H₂ on clean In₀.₅Ga₀.₅As(110), molecular adsorption, coverage 0.69 nm⁻² by r²SCAN+rVV10 (remark: the alloy is an ordered stand-in) -> net Bader charge of the adsorbate -0.01 e, ΔE_vac on adsorption -0.05 eV
pristine (0001) surface of hexagonal La₂O₃, ordered monolayer of the thiol C12H26S (R-SH → RS* + H*, R = dodecyl, H* on a surface anion), 2.99 molecules per square nanometre, with 2 in the computational cell by BEEF-vdW on rev-vdW-DF2 geometries (remark: not checked against measurements; includes a rearrangement of the surface) -> ΔE_rxn per molecule (vs uncoated surface + gas, negative if favourable) -1.52 eV
wurtzite AlN [No. 186], Mg at the Al position adjacent to Ca at the Al position, charge -1, spin 1/2, about Cs symmetry, nucleus: Al with 4 N at 1.88 to 1.90 Å, 3.22 Å from the atom with the most spin by DD-PBE0 on HSE06 geometries -> e²qQ/h of ²⁷Al 2.27 MHz, net unpaired spin inside the atomic Voronoi polyhedron -0.001 electrons
Ge(100)-(2×1), with one I on each dimer atom, etch step (*Ge)2(*GeI)GeI + HCl(g) → (*Ge)2GeICl + *GeHI (HCl breaking the Ge-Ge dimer bond), 1.28 nm² cell by r²SCAN+rVV10 (remark: its k-points omit Γ, so the gap may be too wide) -> E_HOMO (slab, before reaction, vs. vacuum) -5.55 eV, energy of the lowest unoccupied state of the initial slab, referenced to vacuum -4.42 eV
diffusion of Pd along the coincidence interface between Cu(111) and N-terminated TiN(111), near-coincidence 4:3 cell, rotated through 30°, TiN layer under -2.4% and -2.4% in-plane strain by r²SCAN (remark: this method missed its lab check; an idealized interface) -> energy change on segregation from the lowest-energy site in bulk Cu (negative if energetically favourable) 0.01 eV
amorphous In-Ga-Zn-O (In:Ga:Zn = 10:1:1), O atom (bonded to 4 In at 2.06 to 2.25 Å), melt-quench model no. 5, without defects by r²SCAN (remark: such values missed their lab check; a learned potential made the glass; the sign means little, as η is near 1) -> ¹⁷O QCC (C_Q) 1.50 MHz, EFG asymmetry parameter η 0.92
reaction TaH3(cyclo[CCHCHCHCH])(Cp)* → TaH3(Cp)* + cyclo[CCHCHCHCH]* on N-terminated ε-TaN(10-11) by harmonic transition-state theory on r²SCAN+rVV10//rev-vdW-DF2 (remark: the same calculation in rev-vdW-DF2 missed its lab check on barriers; the saddle has no imaginary mode on a rigid slab; the barrier may be too low, as DFT didn't follow the whole path) -> log10 k_b (s⁻¹ per site, unit coverages) at 300 °C -1.1
bare WC(0001), ending in W, ordered monolayer of the thiol C12H26S (R-SH → RS* + ½ H2, R = dodecyl), 5.47 molecules per square nanometre, with 2 in the computational cell by optB88-vdW on rev-vdW-DF2 geometries (remark: this kind of calculation missed its lab check; such changes were mostly too negative; noisy by about 0.05 eV) -> overlayer-induced change in work function ΔW -2.42 eV
wurtzite GaN, Li at the Ga position adjacent to Al at the Ga position, charge 0, spin 1, about C1 symmetry, nucleus: Ga with 4 N at 1.92 to 1.94 Å, 1.94 Å from the atom with the most spin by r²SCAN on HSE06 geometries (remark: the isotropic part lacks core polarization; in a test radical the isotropic part was over 25% off the all-electron value) -> Fermi contact term for ⁶⁹Ga -52.0 MHz, ⁶⁹Ga anisotropic hyperfine parameter b (A∥ = a + 2b) 0.86 MHz
zinc-blende GaP [F-43m], N on P's site next to a vacancy of Ga, charge -1, spin 1, about C3v symmetry, nucleus: Ga with 4 P at 2.36 to 2.37 Å, 4.64 Å from the atom with the most spin, mean of 3 alike by HSE06 (remark: the isotropic part lacks core polarization) -> Fermi contact term for ⁶⁹Ga -4.81 MHz, ⁶⁹Ga anisotropic hyperfine parameter b (A∥ = a + 2b) -0.13 MHz
regular Ga–O bond, near-interface, Al₂O₃ on GaN(0001), 0.1 Å into the amorphous Al2O3 from interface 1, the Ga face, (0001), of GaN against Al2O3, total charge 0, reaction: among the atoms of Ga-O + HF, a step that breaks Ga-O, Al-F, O-H and Al-F and forms Ga-F, O-H, O-Al and O-Al by RPBE (remark: one path at one site in one model; not checked against measurements) -> energy of the final state relative to the initial state 1.43 eV
CH₃CH₂OH* dissociation to CH₃CHOH* + H* on O/Ru(0001) with 9.8 O atoms/nm², 1.02 nm² of surface per periodic cell by harmonic transition-state theory on RPBE//rev-vdW-DF2 (remark: the barrier may be too high, as the path starts above the reactants' lowest state) -> base-10 logarithm of the forward reaction rate constant in s⁻¹ at 200 °C -0.1, base-10 logarithm of the forward reaction rate constant in s⁻¹ at 300 °C 2.2, base-10 logarithm of the forward reaction rate constant in s⁻¹ at 400 °C 3.8, log10 k_b (s⁻¹ per site, unit coverages) at 300 °C 11.7